First-principles data

We ran ωB97X-D3(BJ) on gaseous BH3(OH2)⁻ (doublet, in loosely held pieces, anion of: aquatrihydridoboron) (remark: the ion is at best metastable) and found that its shortest B-H distance is 1.212 Å and its B-O distance is 3.260 Å.